First-principles data

## HfNbS4, isolated sheet, -1.2% uniaxial strain along the shortest lattice vector
PBE results
density of states N(E) averaged over approximately E_F ± 0.2 eV: 0.344 states/eV per atom

## trigonal CaCdZnSb2 in P3m1, ε_biax = +2% in the (0001) plane
LDA results
density of states N(E) averaged over approximately E_F ± 0.2 eV: 0.065 states/eV per atom

## rhombohedral CuTiO2 in R-3m
PW91 results
density of states N(E) averaged over approximately E_F ± 0.2 eV: 0.570 states/eV per atom
average v_F: 2.971 10⁵ m/s

## trigonal CaMn3Te4 in P-3m1
PBE results
remark: not the ground state
density of states N(E) averaged over approximately E_F ± 0.2 eV: 0.517 states/eV per atom
spin polarization near the Fermi level: 43.51 %
maximum local spin moment: 3.927 μ_B

## monoclinic Mn2NiCo in C2/m, under 7.5 GPa pressure
LDA results
density of states N(E) averaged over approximately E_F ± 0.2 eV: 1.481 states/eV per atom
average v_F: 2.665 10⁵ m/s

## monoclinic LiAgCuS2 in C2/m
PBEsol results
density of states N(E) averaged over approximately E_F ± 0.2 eV: 0.251 states/eV per atom

## rhombohedral GeSi3C in R3m
PBE results
density of states N(E) averaged over approximately E_F ± 0.2 eV: 0.102 states/eV per atom

## hexagonal Ni2AsBr in P-6m2, under 10 GPa pressure
PBE results
density of states N(E) averaged over approximately E_F ± 0.2 eV: 0.542 states/eV per atom
average v_F: 4.232 10⁵ m/s

## RuNiAl2 in P4/mmm
PBEsol results
density of states N(E) averaged over approximately E_F ± 0.2 eV: 0.347 states/eV per atom
average v_F: 5.341 10⁵ m/s

## trigonal SnSi2Ge3 in P3m1, ε_biax = +3% in the (0001) plane
PBE results
density of states N(E) averaged over approximately E_F ± 0.2 eV: 0.048 states/eV per atom

## tetragonal TiMoRu2 in P4/mmm, uniaxial strain ε = +2% along [001]
PBE results
density of states N(E) averaged over approximately E_F ± 0.2 eV: 0.774 states/eV per atom
average v_F: 4.393 10⁵ m/s
uniaxial stress (+ tensile, − compressive): 3.838 GPa

## CdSnS3 in R32, +3% shear strain between [0001] and [11-20]
LDA results
remark: doubtful: the k-mesh, or the interpolation on it, may be too coarse
density of states N(E) averaged over approximately E_F ± 0.2 eV: 0.024 states/eV per atom

## Nb3Mo3AgAl in Pmm2, +2.4% uniaxial strain along [010]
LDA results
density of states N(E) averaged over approximately E_F ± 0.2 eV: 1.083 states/eV per atom

## trigonal HgSbSe2 in P3m1
LDA (VWN) results
density of states N(E) averaged over approximately E_F ± 0.2 eV: 0.627 states/eV per atom
average v_F: 2.635 10⁵ m/s

## L12 MnPd3
r2SCAN results
density of states N(E) averaged over approximately E_F ± 0.2 eV: 0.763 states/eV per atom
average v_F: 4.244 10⁵ m/s
spin polarization near the Fermi level: -29.91 %
maximum local spin moment: 4.098 μ_B
expt.: MnPd3 (long-period Cu3Au-type superlattice, I4/mmm): ordered moment 4.1 μB (powder, for Mn, neutron diffraction)

## hexagonal AuAg3 in P63/mmc
PBEsol results
density of states N(E) averaged over approximately E_F ± 0.2 eV: 0.299 states/eV per atom
energy difference ΔE with respect to the R-3m phase: -10.56 meV atom⁻¹

## tetragonal gallium bismide in P4/mmm, constrained to the GaSb lattice
LDA (VWN) results
density of states N(E) averaged over approximately E_F ± 0.2 eV: 0.464 states/eV per atom
average v_F: 10.35 10⁵ m/s

## tetragonal HfNi2Si2 in I4/mmm, ε_biax = +3% in the (100) plane
RPBE results
density of states N(E) averaged over approximately E_F ± 0.2 eV: 0.569 states/eV per atom

## SiSn in R-3m
r2SCAN results
density of states N(E) averaged over approximately E_F ± 0.2 eV: 0.182 states/eV per atom
average v_F: 4.486 10⁵ m/s
Hill-averaged shear modulus G_H: 28.17 GPa
VRH Young's modulus: 72.39 GPa
single-crystal elastic constant C11: 83.99 GPa
single-crystal elastic constant C12: 36.95 GPa

## BaSrFeBiO6 in F-43m, +1.2% biaxial strain in the (001) plane
LDA results
remark: not the ground state; doubtful
density of states N(E) averaged over approximately E_F ± 0.2 eV: 0.099 states/eV per atom
spin polarization near the Fermi level: -79.09 %

## orthorhombic RbP3C5 in Amm2, constrained to the RbB3C5 lattice
PBE results
density of states N(E) averaged over approximately E_F ± 0.2 eV: 0.273 states/eV per atom

## TaNbSe5 in Pm
PBEsol results
density of states N(E) averaged over approximately E_F ± 0.2 eV: 0.615 states/eV per atom

## monoclinic Hf4CoCu in C2/m, uniaxial strain ε = -0.75% along [010]
PBE results
density of states N(E) averaged over approximately E_F ± 0.2 eV: 0.764 states/eV per atom
spin polarization near the Fermi level: 4.96 %
maximum local spin moment: 0.831 μ_B
strain energy per atom: 0.474 meV atom⁻¹
uniaxial stress (+ tensile, − compressive): -1.229 GPa

## trigonal ordered Sn0.5Ge0.5Se2 in P-3m1
LDA (VWN) results
remark: doubtful
density of states N(E) averaged over approximately E_F ± 0.2 eV: 0.238 states/eV per atom

## tetragonal Ge3C in P-4m2
PBE results
density of states N(E) averaged over approximately E_F ± 0.2 eV: 0.102 states/eV per atom

## 1T-platinum(IV) selenide, +2% (0001) biaxial strain, out-of-plane dimension fixed
vdW-DF-cx results
density of states N(E) averaged over approximately E_F ± 0.2 eV: 0.233 states/eV per atom
strain energy per atom: 11.28 meV atom⁻¹
mean in-plane normal stress in the tension-positive convention: 4.151 GPa

## PtCoB2 in P21/m
PBE results
density of states N(E) averaged over approximately E_F ± 0.2 eV: 0.510 states/eV per atom

## Fe2Co3Au3 in P-4m2
revTPSS results
density of states N(E) averaged over approximately E_F ± 0.2 eV: 0.750 states/eV per atom
spin polarization near the Fermi level: -61.27 %
maximum local spin moment: 3.040 μ_B

## NiSb2 in Pnnm, +2.4% biaxial strain in the (001) plane
SCAN results
density of states N(E) averaged over approximately E_F ± 0.2 eV: 0.462 states/eV per atom

## cubic Li2CdSb in Fm-3m
LDA results
remark: doubtful
density of states N(E) averaged over approximately E_F ± 0.2 eV: 0.261 states/eV per atom
average v_F: 9.930 10⁵ m/s

## Au3Ge in Fm-3m, at 10 GPa
LDA results
remark: doubtful: the result may owe much to the strain of another method's geometry
density of states N(E) averaged over approximately E_F ± 0.2 eV: 0.176 states/eV per atom
average v_F: 12.08 10⁵ m/s

## rhombohedral TaWCSi in R3m, ε_biax = -2% in the (0001) plane
LDA results
density of states N(E) averaged over approximately E_F ± 0.2 eV: 0.755 states/eV per atom
average v_F: 4.172 10⁵ m/s